{"compound": "SnAlCuO4", "space_group": "Imma, No. 74", "system": "nitrogen replacing oxygen (2-fold site), N doping level: 12.5%", "method": "r2SCAN+D3(BJ)", "density of states within about 0.4 eV of the Fermi level [states/eV per atom]": 0.174, "spin polarisation near the Fermi level [%]": -91.40, "net spin moment of the cell [μB]": 1.055, "largest spin moment on one atom [μB]": 0.352}
{"compound": "Hf3CN2", "space_group": "P-3m1", "system": "(10-10) surface, 5.5 Å film", "method": "LDA", "work function [eV]": 4.04}
{"compound": "ordered AlP0.5As0.5(11-20) surface", "space_group": "R3m, No. 160", "system": "9.9-Å-thick slab", "method": "r2SCAN+D4", "ionization energy [eV]": 5.77}
{"compound": "CrGeTe2(100) surface", "space_group": "Pnnm, No. 58", "system": "10.2-Å-thick slab", "method": "PBE", "net magnetic moment [μB/atom]": 1.00}